low quartz (silicon(IV) oxide), fluorine-nitrogen pair (F$_{\mathrm{i}}$–N$_{\mathrm{O}}$) by DFT-HSE06 (remark: N_O–F_i can rearrange into a lower defect; F_i can rearrange into a lower defect) => binding energy (positive if they attract) (N_O(+1) + F_i(0) → N_O–F_i(+1)) 3.07 eV, binding energy (positive if they attract) (N_O(0) + F_i(0) → N_O–F_i(0)) 2.70 eV, binding energy (positive if they attract) (N_O(0) + F_i(-1) → N_O–F_i(-1)) 0.23 eV, binding energy (positive if they attract) (N_O(-1) + F_i(-1) → N_O–F_i(-2)) -1.10 eV
HfO2 (Pca21), Si on Hf's site next to Ta on Hf's site by PBE0 (remark: some electrons of Si_Hf–Ta_Hf(-6) may be the host's own; Si_Hf–Ta_Hf(-6) may not be converged; the host may rearrange around Si_Hf–Ta_Hf(-6); some electrons of Ta_Hf(-4) may be the host's own) => binding energy (positive if they attract) (Si_Hf(-2) + Ta_Hf(-4) → Si_Hf–Ta_Hf(-6)) -0.71 eV
monoclinic zirconium oxide (P2$_1$/c), scandium-nitrogen pair (Sc$_{\mathrm{Zr}}$–N$_{\mathrm{O}}$) by DFT-HSE06 (remark: N_O–Sc_Zr(0) is lower with its parts further apart) => binding energy (positive if they attract) (between neutral defects) 1.76 eV
gallium mononitride (GaN), fluorine-fluorine pair (F$_{\mathrm{i}}$–F$_{\mathrm{i}}$) by DFT-HSE06 (remark: F_i can rearrange into a lower defect) => binding energy (positive if they attract) (F_i(-1) + F_i(0) → F_i–F_i(-1)) 1.48 eV, binding energy (positive if they attract) (F_i(-1) + F_i(-1) → F_i–F_i(-2)) 0.01 eV
wurtzite AlN (P63mc), Hf on Al's site next to Si on Al's site by DFT-HSE06 (remark: the host may rearrange around Hf_Al–Si_Al(-2)) => binding energy (positive if they attract) (Fermi level at the conduction band's bottom) 1.66 eV
4H-SiC (P63mc), B on Si's site next to P on Si's site by DFT-r2SCAN => binding energy (positive if they attract) (B_Si(-1) + P_Si(+1) → B_Si–P_Si(0)) 0.50 eV
monoclinic ordered Hf$_{0.5}$Zr$_{0.5}$O$_2$ (Pc), scandium-aluminum pair (Sc$_{\mathrm{Hf}}$–Al$_{\mathrm{Hf}}$), alloy with ordered site occupancy by PBE0 (remark: the host may rearrange around Al_Hf–Sc_Hf(+1); the host may rearrange around Al_Hf(+1)) => binding energy (positive if they attract) (Al_Hf(+1) + Sc_Hf(0) → Al_Hf–Sc_Hf(+1)) 1.47 eV
β-gallia (C2/m), oxygen-tin pair (O$_{\mathrm{i}}$–Sn$_{\mathrm{Ga}}$) by DFT-HSE06 => binding energy (positive if they attract) (Fermi level at the host's own trapped hole's level) -0.45 eV, binding energy (positive if they attract) (Fermi level at the conduction band's bottom) 1.23 eV, binding energy (positive if they attract) (between neutral defects) 1.28 eV
monoclinic indium gallium zinc oxide (InGaZnO$_4$) (P2/m), lithium-gallium pair (Li$_{\mathrm{Zn}}$–Ga$_{\mathrm{Zn}}$), alloy with ordered site occupancy by DFT-r2SCAN => binding energy (positive if they attract) (Ga_Zn(+1) + Li_Zn(-1) → Ga_Zn–Li_Zn(0)) 0.45 eV
rutile germanium oxide, nitrogen-nitrogen pair (N$_{\mathrm{O}}$–N$_{\mathrm{O}}$) by DFT-HSE06 => binding energy (positive if they attract) (N_O(0) + N_O(+3) → N_O–N_O(+3)) 2.77 eV, binding energy (positive if they attract) (N_O(0) + N_O(+2) → N_O–N_O(+2)) 2.33 eV, binding energy (positive if they attract) (N_O(0) + N_O(0) → N_O–N_O(0)) -0.01 eV, binding energy (positive if they attract) (N_O(-1) + N_O(0) → N_O–N_O(-1)) 0.07 eV, binding energy (positive if they attract) (N_O(-1) + N_O(-1) → N_O–N_O(-2)) -0.22 eV
corundum (aluminium oxide), chlorine-chlorine pair (Cl$_{\mathrm{O}}$–Cl$_{\mathrm{O}}$) by DFT-HSE06 (remark: the host may rearrange around Cl_O(-1)) => binding energy (positive if they attract) (Fermi level at the conduction band's bottom) 0.90 eV
elemental silicon (Si), nickel-nitrogen pair (Ni$_{\mathrm{i}}$–N$_{\mathrm{Si}}$) by DFT-HSE06 (remark: the host may rearrange around N_Si–Ni_i(-1)) => binding energy (positive if they attract) (Fermi level at mid-gap) 0.54 eV, binding energy (positive if they attract) (Fermi level at the conduction band's bottom) 0.90 eV